Task: estimate the r2SCAN meta-GGA result for an In atom (with a share of the trapped electrons; neighbours O at 2.09, 2.13, 2.16 and 2.33 Å; nearest metal In at 3.02 Å; 4.16 Å from the defect) at interstitial H (charge -1; as a hydroxyl; nearest metals Ga at 2.3 Å, In at 2.6 Å, In at 2.7 Å, Ga at 2.7 Å and Ga at 2.7 Å) in amorphous In-Ga oxide (In:Ga = 1:1) (remark: not checked against measurements; a learned potential made the glass; metals trap two of the electrons, and in HSE06 such forms are almost never as stable as charge +1; includes a lasting rearrangement of the glass; without the cell's charged background, about 0.2 eV higher per unit of positive charge; with the core hole its sign may differ).
Answer: initial-state In 1s binding-energy shift (relative to its element's mean in the defect-free film) 0.08 eV and initial-state In 1s binding-energy shift (relative to the same atom without the defect) 0.42 eV

Q: What does r2SCAN meta-GGA give for an In atom (bonded to 5 O; 3.93 Å from the defect) at an O vacancy holding one H (charge -1; as H on metal; the missing O was bonded to 2 In and 1 Ga; nearest metals Ga at 1.8 Å, In at 2.0 Å, In at 2.4 Å, In at 3.4 Å and In at 3.5 Å) in amorphous oxide of In and Ga in the atomic ratio 2:1 (remark: not checked against measurements; a learned potential made the glass; it may ionize in a larger cell; metals trap two of the electrons, and in HSE06 such forms are almost never as stable as charge +1; includes a lasting rearrangement of the glass; without the cell's charged background, about 0.2 eV higher per unit of positive charge; with the core hole its sign may differ)?
A: The initial-state In 1s binding-energy shift (relative to its element's mean in the defect-free film) is -0.10 eV and the initial-state In 1s binding-energy shift (relative to the same atom without the defect) is 0.21 eV.

Q: What does r2SCAN meta-GGA give for an In atom (bonded to 6 O; 3.74 Å from the defect) at an O vacancy (charge +2; the missing O was bonded to 4 In; nearest metals In at 2.1 Å, In at 2.3 Å, In at 2.6 Å, In at 2.7 Å and In at 3.3 Å) in In2O3 (amorphous) (remark: not checked against measurements; a learned potential made the glass; without the cell's charged background, about 0.2 eV higher per unit of positive charge; with the core hole its sign may differ)?
A: The initial-state In 1s binding-energy shift (relative to its element's mean in the defect-free film) is 0.17 eV and the initial-state In 1s binding-energy shift (relative to the same atom without the defect) is 0.11 eV.

Q: What does r2SCAN meta-GGA give for an In atom (with a share of the trapped electrons; neighbours O at 2.13, 2.13, 2.28 and 2.31 Å; nearest metal In at 2.91 Å; 1.91 Å from the defect) at an O vacancy with one H 3.4 Å away (charge -1; as H on metal; the missing O was bonded to 2 In, 1 Ga and 1 Zn; the metals nearest to the vacant site are In at 1.9 Å, In at 1.9 Å, In at 2.5 Å, Zn at 2.5 Å and Ga at 3.3 Å) in amorphous In-Ga-Zn-O (In:Ga:Zn = 3:1:1) (remark: not checked against measurements; a learned potential made the glass; metals trap two of the electrons, and in HSE06 such forms are almost never as stable as charge +1; without the cell's charged background, about 0.2 eV higher per unit of positive charge; with the core hole its sign may differ)?
A: The initial-state In 1s binding-energy shift (relative to its element's mean in the defect-free film) is 0.36 eV and the initial-state In 1s binding-energy shift (relative to the same atom without the defect) is 0.66 eV.

Task: estimate the r2SCAN meta-GGA result for an In atom (bonded to 6 O; 2.72 Å from the defect) at interstitial H (charge -1; as a hydroxyl; nearest metals In at 2.6 Å, In at 2.7 Å, In at 3.2 Å, In at 3.2 Å and In at 3.4 Å) in amorphous oxide of In and Zn in the atomic ratio 1:1 (remark: not checked against measurements; a learned potential made the glass; it may ionize in a larger cell; metals trap two of the electrons, and in HSE06 such forms are almost never as stable as charge +1; without the cell's charged background, about 0.2 eV higher per unit of positive charge; with the core hole its sign may differ).
Answer: initial-state In 1s binding-energy shift (relative to its element's mean in the defect-free film) -0.24 eV and initial-state In 1s binding-energy shift (relative to the same atom without the defect) -0.17 eV

Task: estimate the r2SCAN meta-GGA result for an In atom (bonded to 6 O; to 5 O without the defect; 3.91 Å from the defect) at an O vacancy holding one H (charge +1; as H on metal; the missing O was bonded to 2 In and 2 Zn; nearest metals In at 1.9 Å, Zn at 2.0 Å, Zn at 2.4 Å, In at 2.6 Å and Ga at 3.5 Å) in amorphous In-Ga-Zn-O (In:Ga:Zn = 5:1:3) (remark: not checked against measurements; a learned potential made the glass; without the cell's charged background, about 0.2 eV higher per unit of positive charge; with the core hole its sign may differ).
Answer: initial-state In 1s binding-energy shift (relative to its element's mean in the defect-free film) 0.09 eV and initial-state In 1s binding-energy shift (relative to the same atom without the defect) -0.08 eV

Task: estimate the r2SCAN meta-GGA result for an In atom (bonded to 5 O; 2.47 Å from the defect) at interstitial H (charge -1; as H on metal; nearest metals In at 1.7 Å, In at 2.5 Å, In at 3.1 Å, In at 3.3 Å and In at 3.4 Å) in amorphous In-Zn oxide (In:Zn = 5:1) (remark: not checked against measurements; a learned potential made the glass; usually not the lowest form at this charge; includes a lasting rearrangement of the glass; without the cell's charged background, about 0.2 eV higher per unit of positive charge; with the core hole its sign may differ).
Answer: initial-state In 1s binding-energy shift (relative to its element's mean in the defect-free film) 0.28 eV and initial-state In 1s binding-energy shift (relative to the same atom without the defect) 0.40 eV

Task: estimate the r2SCAN meta-GGA result for an In atom (with a share of the trapped electrons; neighbours O at 2.15, 2.19, 2.23, 2.25 and 2.51 Å; nearest metal Ga at 2.87 Å; 5.15 Å from the defect) at interstitial H (charge -1; as a hydroxyl; nearest metals In at 2.4 Å, In at 2.6 Å, In at 2.8 Å, In at 2.8 Å and In at 3.5 Å) in amorphous oxide of In and Ga in the atomic ratio 3:1 (remark: not checked against measurements; a learned potential made the glass; it may ionize in a larger cell; metals trap two of the electrons, and in HSE06 such forms are almost never as stable as charge +1; includes a lasting rearrangement of the glass; without the cell's charged background, about 0.2 eV higher per unit of positive charge; with the core hole its sign may differ).
Answer: initial-state In 1s binding-energy shift (relative to its element's mean in the defect-free film) 0.05 eV and initial-state In 1s binding-energy shift (relative to the same atom without the defect) -0.10 eV